Computed values

alpha-quartz SiO₂, Ge-H pair (Ge_Si–Hᵢ), in its lowest form at each charge | hybrid DFT (HSE06) (remark: not checked against measurements) | ΔE_f (q = +1, E_F = E_VBM) at a hydrostatic volume change ΔV/V_0 = -1.5% 1 meV | ΔE_f (q = +1, E_F = E_VBM) at a hydrostatic volume change ΔV/V_0 = +1.5% 4 meV | formation energy at -2% (001) biaxial strain relative to the unstrained crystal, charge state +1, Fermi level at the valence band maximum -6 meV | formation energy at +2% (001) biaxial strain relative to the unstrained crystal, charge state +1, Fermi level at the valence band maximum 24 meV | ΔE_form (-1% strain, uniaxial stress ∥ [100], q = +1, E_F at VBM, most stable orientation) -10 meV | ΔE_form (+1% strain, uniaxial stress ∥ [100], q = +1, E_F at VBM, most stable orientation) -1 meV
amorphous InZnO_x (In/Zn = 1/2), O atom (bonded to 1 In and 3 Zn; 2.81 Å from the defect) at an O vacancy holding one H (charge +1; as H on metal; the missing O was bonded to 4 Zn; nearest metals Zn at 1.8 Å, Zn at 1.8 Å, Zn at 2.0 Å, Zn at 2.4 Å and Zn at 3.1 Å) | DFT (r2SCAN) (remark: such values missed their lab check; a learned potential made the glass) | ¹⁷O quadrupole coupling constant (C_Q) 2.88 MHz | asymmetry parameter η of the electric field gradient tensor 0.55
N₂H₄* → 2 NH₂* on acac-precovered Ir(111) (3.1 acac/nm²), 1.61 nm² cell, acac: acetylacetonate | r²SCAN+rVV10//rev-vdW-DF2 (remark: the same calculation in rev-vdW-DF2 missed its lab check on clean surfaces' barriers; the layer has a lower arrangement that the search missed; the search may have missed a lower arrangement of the layer; the clean surface's cell may differ in width) | ΔE_TS relative to the clean surface (gas-phase reference for both) 0.43 eV
AlBr₂Cl on Al-terminated D0₂₃-ZrAl₃(110) | detailed balance with unit sticking on rev-vdW-DF2 (remark: this method missed its lab check on binding energies) | log10 k_des(200 °C) in s⁻¹ -6.9 | log10 k_des(300 °C) in s⁻¹ -2.7 | log10 k_des(400 °C) in s⁻¹ 0.1
amorphous In-Ga-Zn oxide (In:Ga:Zn = 2:1:2), O atom (of a hydroxyl; neighbours In at 2.07 Å (which has 6 O), In at 2.17 Å (5 O); H at 0.979 Å; 0.98 Å from the defect) at interstitial H (charge +1; as a hydroxyl; nearest metals In at 2.5 Å, In at 2.5 Å, In at 2.7 Å, Zn at 3.0 Å and In at 3.3 Å), 1 eV broadening, energy scale calibrated to ZnO's measured peak | r²SCAN with half a core hole (remark: such values missed their lab check; a learned potential made the glass) | X-ray absorption onset E_onset at the O K edge (0.25 Mb criterion) 533.10 eV | centre of gravity of the oxygen K-edge X-ray absorption spectrum over 528–548 eV 539.78 eV | O K-edge XANES peak energy (peak 1 of 3) 534.4 eV | O K-edge absorption peak energy (2nd of 3 peaks) 537.4 eV | energy of the 3rd of 3 peaks in the O K-edge XAS spectrum 540.1 eV
amorphous-phase In₂O₃, O atom (bonded to 4 In; 2.62 Å from the defect) at an O vacancy holding one H (charge +1; as H on metal; the missing O was bonded to 4 In; nearest metals In at 2.2 Å, In at 2.3 Å, In at 2.3 Å, In at 2.6 Å and In at 3.9 Å) | DFT (r2SCAN) (remark: not checked against measurements; a learned potential made the glass; without the cell's charged background, about 0.2 eV higher per unit of positive charge; with the core hole its sign may differ) | initial-state O 1s binding energy relative to the average for oxygen in the defect-free film 0.52 eV | initial-state oxygen 1s core-electron binding energy minus that of the same atom without the defect 0.36 eV
Si₀.₅Ge₀.₅(100) with OH bonded to each dimer's Si and H bonded to its Ge, alternating from side to side along the dimer row, band of the Hf-O stretch of O bonded to Hf and Si (mixed with the motion of the slab's own bonds; one mode per cell) at the reacting site after the step O-H* + Hf(NMe2)4 → O-Hf(NMe2)3* + HNMe2, 1.2 nm² cell | rev-vdW-DF2 (remark: one random arrangement of the alloy; the product may have lower forms) | harmonic vibrational wavenumber ν̃ 436 cm⁻¹
freestanding (100)-oriented cubic Fm-3m ZrO₂ thin film with a thickness of 6 cation layers, with 1 H2O taken up on each face per 26 Å² cell | r²SCAN+rVV10 (remark: not checked against measurements; the film left that phase as it relaxed, and what it became depends on the search) | Δd_1,2/d_bulk (cation layers counted from the surface, average of both surfaces) 3.5 % | Δd_2,3/d_bulk (cation layers counted from the surface, average of both surfaces) 4.0 % | Δd_3,4/d_bulk (cation layers counted from the surface, average of both surfaces) 3.9 %
HCOO adsorbed on the Ru(10-15) surface at an ethylbenzene precoverage of 1.8 nm⁻², 1.69 nm² cell, PhEt: ethylbenzene | rev-vdW-DF2 | Bader charge on the adsorbate (net) -0.66 e | Δφ on adsorption -0.04 eV | top harmonic vibrational frequency of the adsorbed species 2927 cm⁻¹
HCOOH adsorbed on the clean Ni(111) surface, coverage 1.20 per nm², intact | r²SCAN+rVV10 | adsorption-induced deformation energy of the surface 0.09 eV | adsorbate deformation energy 0.10 eV | E_int between the deformed adsorbate and surface -1.02 eV | nonlocal correlation contribution to the adsorption energy (dispersion) -0.23 eV | adsorption ΔZPE 0.00 eV | top harmonic vibrational wavenumber of the adsorbate 3083 cm⁻¹
reaction of Sn(CH₃)₄ with N₂H₄ to form Sn(NH₂NH)(CH₃)₃ and CH₄ in the gas phase | PBE0-D3(BJ)//ωB97X-D3(BJ) (remark: the same calculation in ωB97M-V missed its lab check on activation energies) | activation enthalpy at 298 K relative to the separated reactants on the singlet surface 156.0 kJ/mol
amorphous In-Ga-Zn-O (In:Ga:Zn = 3:2:1), Ga atom (bonded to 4 O; to 5 O without the defect; 3.34 Å from the defect) at an O vacancy (charge 0; the missing O was bonded to 1 In, 1 Ga and 1 Zn; nearest metals Zn at 2.1 Å, In at 2.3 Å, Ga at 2.5 Å, Ga at 2.6 Å and Zn at 3.2 Å) | LAK on r²SCAN geometries (remark: such values missed their lab check; a learned potential made the glass) | ⁷¹Ga quadrupolar coupling constant C_Q -30.9 MHz
tetragonal W₅Si₃ (I4/mcm, No. 140), W5Si3-type structure, in tension along [110], other stresses relaxed | DFT (r2SCAN) | transverse strain perpendicular to the loading direction and to [001] at 1% tensile strain -0.3 % | transverse strain perpendicular to the loading direction and to [001] at 2.5% tensile strain -0.7 % | transverse strain perpendicular to the loading direction and to [001] at 5% tensile strain -1.4 % | transverse strain perpendicular to the loading direction and to [001] at 7.5% tensile strain -2.0 % | transverse strain perpendicular to the loading direction and to [001] at 10% tensile strain -2.7 %
thermal ALD of Mo on Mo(111) from Mo(N(CH3)2)4, then O2, doses: 10 Pa for 2 s then 100 Pa for 10 s, with 5 s purges | a mean-field microkinetic model on optB88-vdW//rev-vdW-DF2 (worse than guessing on published processes) (remark: this model missed its lab check; the growth of metal is probably false, as such processes give oxides; the model has no sink for the precursor's carbon, so any that stays limits growth; saturation is unsure, as dense layers rebuild the surface) | minimum ALD-window substrate temperature (50–400 °C scanned) 325 °C
amorphous In-Zn oxide (In:Zn = 1:3), Zn atom (bonded to 4 O; 3.29 Å from the defect) at two interstitial H from a split H2 (charge 0; as one H on metal and a hydroxyl; the metals nearest to either H are Zn at 1.6 Å, Zn at 1.7 Å, Zn at 2.5 Å, Zn at 2.5 Å and In at 2.7 Å) | DFT (r2SCAN) (remark: not checked against measurements; a learned potential made the glass; includes a lasting rearrangement of the glass; with the core hole its sign may differ) | initial-state Zn 1s binding energy relative to the average for zinc in the defect-free film -0.29 eV | initial-state zinc 1s core-electron binding energy minus that of the same atom without the defect 0.00 eV
thermal ALD of CoSi2 on Co/Si-terminated CoSi2(110) from CoCp(CO)2, then Si2H6, doses: 10 Pa for 2 s then 100 Pa for 10 s, with 5 s purges | a mean-field microkinetic model on optB88-vdW//rev-vdW-DF2 (worse than guessing on published processes) (remark: this model missed its lab check; the precursor already loosens a ligand as it lands; the model has no sink for the precursor's carbon, so any that stays limits growth; no growth of CoSi2, with solid C favoured; that may be false, as this functional puts deposition too far uphill) | net areal density of Co atoms added per cycle at 400 °C 0.00 atoms/nm² | net areal density of Si atoms added per cycle at 400 °C 0.00 atoms/nm²
the aqueous half-reaction [TiF(H2O)5]³⁺ + e⁻ ⇌ [TiF(H2O)5]²⁺ | LC-ωPBE-D3(BJ)/SMD//B3LYP-D4 with no outer waters and a literature proton hydration energy (remark: the same calculation in ωB97M-V/SMD missed its lab check; the method's mean absolute error on like measurements is 0.44 V) | standard potential E° vs. SHE 1.97 V
R3m-structured InGaZnO₄ with 4.9×10²⁰ Nb atoms per cubic centimeter in place of 4% of its Ga atoms, crystal with Ga and Zn in separate layers, periodic array of neutral dopants, at the undoped r2SCAN lattice, site symmetry m, no spin-orbit coupling | TASK on r²SCAN geometries (remark: not checked against measurements) | electron Fermi energy (E_F − E_c) from the unperturbed host band structure at the same carrier concentration 1.051 eV | DOS at the Fermi level in the rigid-band approximation (undoped host, same electron density) 1.7e+21 per eV per cm³
amorphous InZnO_x (In/Zn = 5/1), O atom (bonded to 3 In and 1 Zn; 2.93 Å from the defect) at an O vacancy holding two H (charge +2; as one H on metal and a hydroxyl; the missing O was bonded to 2 In and 1 Zn; nearest metals Zn at 1.8 Å, In at 2.2 Å, In at 2.5 Å, In at 3.4 Å and In at 3.4 Å) | LAK on r²SCAN geometries (remark: such values missed their lab check; a learned potential made the glass) | ¹⁷O quadrupole coupling constant (C_Q) -1.54 MHz
amorphous GaZnO_x (Ga/Zn = 1/5), O atom (bonded to 2 Ga and 1 Zn at 1.86 to 2.04 Å), defect-free, quenched sample 6 | DFT (r2SCAN) (remark: such values missed their lab check; a learned potential made the glass) | ¹⁷O quadrupole coupling constant (C_Q) 4.31 MHz | asymmetry parameter η of the electric field gradient tensor 0.67
zinc-blende GaAs (F-43m), interstitial As, net spin 0 μB at charge +1 and 1 μB at charge 0, in a metastable form at charge 0 | DD-r²SCAN (remark: other motions may carry the capture; one vibration describes it poorly; from an extrapolated curve; such barriers missed their lab check, and real ones can be far lower) | non-radiative hole-capture barrier by Marcus theory, starting from charge state 0 0.04 eV
C dangling bond (backed by three Si) with added OH near the interface of Al2O3 on 4H-SiC(0001), 1.1 Å into the 4H-SiC from interface 2, the C face, (000-1), of 4H-SiC against Al2O3 | HISS (remark: one site in one model; the site was built around H, so may be tight; a lower structure may be missing; the passivant also bonds to other atoms; the passivant doesn't stay bonded at the defect; the defect moves or rebonds away from this site; its depth differs with its charge; not checked against measurements) | energy released on binding a free OH radical (positive if bound), charge +1 throughout 2.94 eV | binding energy (positive if bound) relative to a free OH radical (Fermi level at the VBM of 4H-SiC) 2.87 eV
F transfer from adsorbed SiH₂F to the Ni/Si-terminated NiSi(010) surface (unit cell with b < a < c) to give SiH₂* and F* | r²SCAN+rVV10//rev-vdW-DF2 (remark: the same calculation in rev-vdW-DF2 missed its lab check; a bond is so stretched that an adsorbate may be little more than its pieces) | activation barrier relative to the adsorbed reactant 0.35 eV
unmodified (001) face of monoclinic-phase HfO₂, etch step CH2F2(g) → CH2F (on 1 Hf and 1 O) + F (on 2 Hf), with the surface's Hf-O parted (CH2F2 breaking its C-F bond), 1.06 nm² cell | r²SCAN+rVV10 (remark: the surface is metastable, as it has a lower form) | ZPVE correction to the activation barrier from the adsorbed state -0.08 eV | ΔZPE of the transition state relative to the separated reactants -0.05 eV | ZPE contribution to the adsorption energy of the unreacted adsorbed state 0.04 eV | ZPVE correction to ΔE_rxn (product relative to separated reactants) 0.04 eV
amorphous InGaO_x (In/Ga = 3/1), In atom (bonded to 5 O; 2.52 Å from the defect) at interstitial H (charge -1; as a hydroxyl; nearest metals In at 2.5 Å, In at 2.5 Å, In at 2.8 Å, In at 3.0 Å and In at 3.3 Å) | HSE06 on r²SCAN geometries (remark: such values missed their lab check, which had only other elements; a learned potential made the glass; it may ionize in a larger cell; metals trap two of the electrons, and in HSE06 such forms are almost never as stable as charge +1; includes a lasting rearrangement of the glass) | C_Q(¹¹⁵In) 189 MHz
hexagonal GaN (P6₃mc, No. 186), H on N's site at the threading edge (a-type) dislocation, Burgers vector 1/3⟨11-20⟩, line along [0001], glide plane (1-100), core structure: 8 ring, one defect per 10.4 Å of line | DFT (r2SCAN) | shortest bond length of H at the dislocation core in the 0 charge state 1.67 angstrom | net atomic charge of H at the dislocation core from Löwdin population analysis, charge state 0 -0.09 e | core-centre distance of the minimum-energy site, charge 0 0.6 angstrom | percentage excess in Voronoi volume, in the pristine core, at its preferred site in charge state 0 4.4 %
chlorine-passivated germanium (001) surface with 2×1 periodicity, reaction GeH4(g) + Cl* → GeH3* + HCl(g) (exchange with a surface group; the two bonds swap partners) at a surface Sn atom next to Ge, 2.56 nm² cell | transition-state theory on ωB97M-V//r²SCAN+rVV10 with a CCSD(T) cluster correction (remark: not checked against measurements) | log10 of the reaction rate per free site in s⁻¹ from the gas at 1 Torr and 300 °C -10.1 | log10 of the reaction rate per free site in s⁻¹ from the gas at 1 Torr and 400 °C -8.1 | log10 of the reaction rate per free site in s⁻¹ from the gas at 1 Torr and 500 °C -6.6 | log10(k/s⁻¹) from the adsorbed state at 300 °C -1.9 | log10(k/s⁻¹) from the adsorbed state at 400 °C 0.2
amorphous form of HfOF₂, reaction Hf* + 4 F* + H2(g) → Hf vacancy + HfHF3(g) + HF(g) at a top Hf atom (originally bonded to 6 F), 1.39 nm² cell | ωB97M-V//r²SCAN+rVV10 (remark: r2SCAN+rVV10 missed its lab check on which materials etch; one site of one small amorphous model) | ΔE_rxn per atom removed (overall reaction) 5.06 eV
hydroxylated α-Al2O3(0001), with 15.3 bridging OH per nm², surface O atom (bonded to H and 2 Al, and to Ta of the adsorbate; donating 2 H bonds to O; 0.1 Å above the adsorbate-free surface's top heavy atom; one of 2 alike) beside the adsorbed product of the step O-H* + Ta(NtBu)(NEt2)3 → O-Ta(NtBu)(NEt2)2* + HNEt2, coverage 0.73 per nm² | r²SCAN on r²SCAN+rVV10 geometries (remark: the product may have lower forms) | ground-state QTAIM charge of O -1.51 e | atoms-in-molecules (AIM) charge on O with the core vacancy present and its charge counted -0.94 e | spread of the O 1s initial-state shifts across like atoms (highest minus lowest) 0.23 eV
hexagonal Ta₅N₆ (P6₃/mcm, No. 193), Re diffusing interstitially | DFT (r2SCAN) | Bader charge of Re in the lowest-energy configuration 1.14 e | m_Re, lowest-energy state 0 μ_B | ΔV_rel (ground state) 7.3 Å^3 | shortest Re–N interatomic distance in the most stable configuration 2.10 angstrom | shortest Re–Ta interatomic distance in the most stable configuration 2.67 angstrom
SiO₂ on pseudomorphic Si₀.₇₅Ge₀.₂₅(001) with the in-plane lattice constant of Si, Si dangling bond (backed by two Si and one Ge, a centre of the Pb family) with Sb in place of the Si near the interface, 0.9 Å into the Si0.75Ge0.25 from interface 1 | hybrid DFT (HSE06) (remark: one site in one model; shallow levels aren't counted) | charge state stable throughout the band gap of Si₀.₇₅Ge₀.₂₅ 0.00 e
clean InN(0001) with a 2×2 In-adatom reconstruction, neutral Zn atom on In's site, 1.30 nm² cell | RPBE//r²SCAN+rVV10 (remark: r2SCAN+rVV10 missed its lab check; includes a rearrangement of the surface; the polar slab has an unscreened field; the reference's carrier lies at the surface, so it depends on that one's depth) | E_seg (atomic layer 5 → adatom-bearing site in layer 1, negative = favorable) -1.01 eV